Computed values

crystal  space group  system  theory  result
GaAl3O6  R-3  uniaxial [11-20] strain of +2%, laterally clamped  PET-OMAD-S (machine-learned potential)  strain energy Es 4.656 meV/atom; σ (uniaxial, tension positive) 8.280 GPa
rubidium-intercalated graphite (RbC8)  -  -1.5% [010] uniaxial strain  PET-OMAD-S (machine-learned potential)  strain energy Es 5.569 meV/atom; σ (uniaxial, tension positive) -8.883 GPa
Ta4WC5  R-3m  (0001) biaxial strain, ε∥ = +1.5%, ε⊥ = 0  MACE-MPA-0 (machine-learned potential)  strain energy Es 12.69 meV/atom; mean biaxial stress (tension positive) 11.77 GPa
MoS2  -  sheet, strained +2% along both in-plane axes  LAK  strain energy Es 11.81 meV/atom; mean normal membrane stress (tension positive) 3.026 N/m
zinc-blende SiGe  F-43m  (110) biaxial strain, ε∥ = +1.6%, ε⊥ = 0  WC  strain energy Es 6.683 meV/atom; mean biaxial stress (tension positive) 3.059 GPa
Li4TiO4  Cmcm  +4.5% shear strain between [001] and [010]  PBEsol  strain energy Es 2.937 meV/atom; shearing stress 2.114 GPa
Mn2IrCu  Pmmm  -1.2% uniaxial strain along [100]  PET-OMat-S (machine-learned potential)  strain energy Es 1.194 meV/atom; σ (uniaxial, tension positive) -2.527 GPa
LiH  Fm-3m  -1% biaxial strain in the (001) plane  PBEsol  strain energy Es 0.758 meV/atom; mean biaxial stress (tension positive) -1.057 GPa
WMo3S4Se4  P3m1  (0001) biaxial strain, ε∥ = +2%, ε⊥ = 0  MACE-MPA-0+D3(BJ) (machine-learned potential)  strain energy Es 13.12 meV/atom; mean biaxial stress (tension positive) 5.179 GPa
WMoSe4  -  sheet, +1.5% in-plane uniaxial strain perpendicular to the shortest lattice vector  MACE-MPA-0 (machine-learned potential)  strain energy Es 2.356 meV/atom; uniaxial stress (tension positive) 1.558 N/m
Hg6SeTe5  P3m1  +2.4% shear deformation between [1-100] and [0001]  PBEsol  strain energy Es 0.725 meV/atom; shearing stress 0.288 GPa
ceria (CeO2)  Fm-3m  +2% biaxial strain in the (111) plane, other dimensions held  SevenNet-0 (machine-learned potential)  strain energy Es 11.90 meV/atom; mean biaxial stress (tension positive) 6.699 GPa
HfZrGe2O8  I-4m2  (001) biaxial strain, ε∥ = -4.5%, ε⊥ = 0  PBEsol  strain energy Es 79.02 meV/atom; mean biaxial stress (tension positive) -26.60 GPa
GaSc3O6  R3  biaxially strained by -0.5% in the (0001) plane  optB88-vdW  strain energy Es 0.595 meV/atom; mean biaxial stress (tension positive) -1.889 GPa
W2MoSi4Ge2  C2  -3.6% biaxial strain in the (001) plane  PBE  strain energy Es 47.46 meV/atom; mean biaxial stress (tension positive) -15.98 GPa
Ag2TaNbO6  R3  +1.5% biaxial strain in the (0001) plane  PET-MAD-S 1.6 (machine-learned potential)  strain energy Es 4.382 meV/atom; mean biaxial stress (tension positive) 3.629 GPa